Within PBE+rVV10L, the (100) NbO5Ta surface (#31) (9.6 Å thick) is found to have an electron affinity χ of 4.16 eV.
B12Cr2Mo (#71) was studied in DFT (PBEsol), where its V/N equals 7.7 Å³/atom.
the (11-20) BaCO3 surface (#160) (5.4 Å thick) was studied in DFT-LDA, where its E_vac − E_VBM equals 5.60 eV.
Within r2SCAN meta-GGA, La substituting for Sr in Sr2TiReO6 (Fm-3m) (1 in 8) is found to have a mean density of states in a window of roughly ±0.4 eV centred on EF of 0.162 states/eV per atom, a spin polarisation near the Fermi level of -7.49 %, a net spin magnetic moment per cell of 10.7 μB and a maximum spin magnetic moment on a single atom of 2.071 μB.
Within r2SCAN meta-GGA, IrSi2Ti (#11) is found to have a minimum nearest-neighbour distance of 2.426 Å.
The (110) surface of Ti2CN (P4/mmm) (8.5 Å film) was studied in DFT (PBEsol), where its electron work function equals 3.57 eV.
ordered InSb0.25P0.75 (#215) was studied in PET-OMAD-S (machine-learned potential), where its B0 equals 57 GPa.
Within DFT-LDA, ordered BiSbSe0.5Te2.5 (#8) is found to have a V/N of 31.4 Å³/atom.
Within DFT (PBEsol), the (100) IrO4Ti surface (#65) (9.6 Å thick) is found to have a surface energy of 1.52 J m⁻².
An ultrathin sheet of HfS3 (#11) (2-layer) was studied in PBE+D3(BJ), where its mean distance to the closest neighbouring atom equals 2.343 Å, its thickness excluding van der Waals radii equals 14.74 Å and its mean interlayer distance equals 8.854 Å.
3R-MoS2 (#160) was studied in PBE+D3(BJ), where its average electron effective mass equals 0.62 m₀. Measurements on MoS2 (P63/mmc) find an electron mass of 0.85 m_e (approximate, electron-doped surface layer, density of order 1e13 cm-2, ARPES).
the (010) ordered NiGe0.5Si0.5 surface (#26) (5.6 Å thick) was studied in r2SCAN meta-GGA, where its electron work function equals 4.46 eV.